First-principles data

Compound & Symmetry & System & Theory & Ionization potential [eV] & lab value \\
\hline
rock-salt zinc(II) oxide & - & (110) surface plane, 10.7 Å film & PBEsol+U & 5.31 & ZnO (P63mc): ionisation energy = 7.82 eV (photothreshold) \\
orthorhombic Ga$_{2}$AlAs$_{3}$ & Imm2, orthorhombic & (100) surface plane, 4.1 Å film & PBE & 5.38 & - \\